DFT results

Formula & Space group & Case & Method & Work function Φ [eV] \\
\hline
(001) Cu3Rb2O4 surface & I4/mmm, No. 139 & - & r²SCAN+U+rVV10 & 1.27 \\
(0001) LaO surface & P-3m1, No. 164 & - & r²SCAN+rVV10 & 3.53 \\
(10-10) Hf2ScAuN2 surface & P63/mmc, No. 194 & - & DFT (LDA) & 3.79 \\
(01-15) CoAg2O2 surface & R-3m, No. 166 & NSP calculation & r²SCAN+U+rVV10 & 4.55 \\